Computed values

At the r2SCAN + harmonic transition-state theory level, an N(Al)3 dangling-bond defect near the Al0.25Ga0.75N(0001)/Al2O3 interface (1.1 Å into the Al0.25Ga0.75N from interface 2, the N face, (000-1), of Al0.25Ga0.75N against Al2O3, total charge 0, reaction: N-H → bare N + H on a nearby anion) (remark: one path at one site in one model; only H's modes are counted; no tunnelling; not checked against measurements) shows a factor by which the forward reaction is faster with hydrogen than with deuterium at 125 °C of 3.9, a factor by which the forward reaction is faster with hydrogen than with deuterium at 400 °C of 2.4, a hydrogen/deuterium rate ratio of the back reaction at 125 °C of 3.8 and a hydrogen/deuterium rate ratio of the back reaction at 400 °C of 2.4.
At the r2SCAN + harmonic transition-state theory level, a C dangling bond (backed by three Si) near the interface of SiO2 on the polar faces of 4H-SiC (0.8 Å into the 4H-SiC from interface 2, the C face, (000-1), of 4H-SiC against SiO2, total charge 0, reaction: C• + H2S → C-SH + H) (remark: one path at one site in one model; the bonds that change differ from those named; only H's modes are counted; no tunnelling; not checked against measurements) shows a factor by which the forward reaction is faster with hydrogen than with deuterium at 125 °C of 5.1 and a factor by which the forward reaction is faster with hydrogen than with deuterium at 400 °C of 2.6.
At the r2SCAN + harmonic transition-state theory level, a host nitrogen atom close to the Si3N4/Si(001) interface (2.0 Å into the amorphous Si3N4 from interface 2, total charge +1, reaction: H in a bond of the channel → H on the interface's N) (remark: one path at one site in one model; only H's modes are counted; no tunnelling; not checked against measurements) shows a factor by which the forward reaction is faster with hydrogen than with deuterium at 125 °C of 1.8, a factor by which the forward reaction is faster with hydrogen than with deuterium at 400 °C of 1.6, a hydrogen/deuterium rate ratio of the back reaction at 125 °C of 3.9 and a hydrogen/deuterium rate ratio of the back reaction at 400 °C of 2.3.
At the r2SCAN + harmonic transition-state theory level, a Si dangling bond (backed by two Si and one Ge, a centre of the Pb family) near the interface of SiO2 on Si0.75Ge0.25(001) strained to Si (0.9 Å into the Si0.75Ge0.25 from interface 1, total charge 0, reaction: Si• + H2S → Si-SH + H) (remark: one path at one site in one model; the released atom ends up bonded, not free; only H's modes are counted, with one too many at the saddle; no tunnelling; not checked against measurements) shows a factor by which the forward reaction is faster with hydrogen than with deuterium at 125 °C of 2.2, a factor by which the forward reaction is faster with hydrogen than with deuterium at 400 °C of 1.5, a hydrogen/deuterium rate ratio of the back reaction at 125 °C of 1.8 and a hydrogen/deuterium rate ratio of the back reaction at 400 °C of 1.3.
According to r2SCAN + harmonic transition-state theory, V_O defect in the interface region of SiO2 on Ge(001) (0.5 Å into the amorphous SiO2 from interface 1, total charge 0, reaction: Si-Ge + H2O → Si-OH + H-Ge) (remark: one path at one site in one model; may include a change elsewhere in the stack; more than one step, with one saddle converged; only H's modes are counted, with one too many at the saddle; no tunnelling; not checked against measurements) has a factor by which the forward reaction is faster with hydrogen than with deuterium at 125 °C of 2.1, a factor by which the forward reaction is faster with hydrogen than with deuterium at 400 °C of 1.5, a hydrogen/deuterium rate ratio of the back reaction at 125 °C of 0.9 and a hydrogen/deuterium rate ratio of the back reaction at 400 °C of 0.9.